{"formula": "CdSnSb2 (110) surface", "sg": "I-42d", "case": "4.6 Å film", "xc": "HISS+SOC", "calculated smallest direct gap [eV]": 1.274}
{"formula": "CaThI6", "sg": "C2/m", "case": "2D sheet, 1 layer", "xc": "HSE06+D3(BJ)", "calculated smallest direct gap [eV]": 3.735}
{"formula": "Ba2NH (11-20) surface", "sg": "P-3m1", "case": "7.7 Å film", "xc": "HSE06 hybrid DFT", "calculated smallest direct gap [eV]": 0.966}
{"formula": "RbNbCl6", "sg": "R-3m", "xc": "HSE12s", "calculated smallest direct gap [eV]": 3.510}